Crystal	Space group	System	Method	Nearest-neighbour distance dNN of W (neighbour: Ru), charge +4 [Å]	Nearest-neighbour distance dNN of W (neighbour: Si), charge +2 [Å]
FeSi-type RuSi	P213	interstitial W	r2SCAN meta-GGA	2.27	2.30